Calculations on an O atom (of a hydroxyl; neighbours Ga at 2.02 Å (which has 5 O), In at 2.18 Å (5 O); H at 1.002 Å; 1.0 Å from the defect) at interstitial H (charge -1; as a hydroxyl; nearest metals Ga at 2.5 Å, In at 2.6 Å, In at 2.9 Å, Ga at 2.9 Å and In at 3.0 Å) in amorphous InGaZnO4 of low density (5.24 g/cm³) with LAK on r2SCAN geometries (remark: such values missed their lab check; a learned potential made the glass; metals trap two of the electrons, and in HSE06 such forms are almost never as stable as charge +1; includes a lasting rearrangement of the glass; the sign means little, as η is near 1) yield a ¹⁷O NMR quadrupolar coupling parameter C_Q of -4.46 MHz and an asymmetry parameter η of the electric field gradient tensor of 0.88.